Compound & Case & Functional & Remark & Result \\
\hline
a free-standing (001) film of 6 cation layers cut from polar orthorhombic (Pca21) HfO2 & polar axis c, with 2 × (O replaced by 2 F) on each face per 26 Å² cell, faces named by its polarization as cut & HSE06 on r2SCAN+rVV10 geometries & not checked against measurements; the film left that phase as it relaxed, and what it became depends on the search & surface excess energy per unit area, averaged over the top and bottom surfaces and referenced to the crystal and free HF and H$_{2}$O at 0 K -1.538 J/m^2; energy above the monoclinic bulk (space group P21/c), with HF and H$_{2}$O referenced to the free molecules at 0 K -346.9 meV per cation; vacuum level (VL) offset of the +P face with respect to the −P face 0.00 eV \\
free-standing (011) slab of nonpolar orthorhombic (Pbcn) ZrO$_{2}$ with 8 cation layers & 5.0 x 5.6 x 5.2 Å reference cell for hkl, uncovered surfaces & one-shot HSE06 on r2SCAN+rVV10 orbitals and geometries & not checked against measurements; the Pbcn crystal isn't quite a minimum; the film left that phase as it relaxed, and what it became depends on the search & surface excess energy per unit area relative to the parent crystal, averaged over both sides 1.527 J/m^2; energy with respect to the bulk monoclinic (P21/c) phase 566.5 meV per cation \\
freestanding (111)-oriented Hf$_{0.5}$Zr$_{0.5}$O$_{2}$ thin film 5 cation layers thick, cut from the ferroelectric orthorhombic Pca2_1 phase & [001] polar axis, layer-by-layer Hf/Zr ordering, biaxial strain ε = -1.5%, adsorbate-free & r2SCAN on r2SCAN+rVV10 geometries & not checked against measurements; includes the effect of the field from its faces' net charge & slab excess energy over the equally strained bulk, divided by the combined area of both faces 1.353 J/m^2; excess energy over the strain-free bulk monoclinic polymorph (P21/c) 451.8 meV per cation \\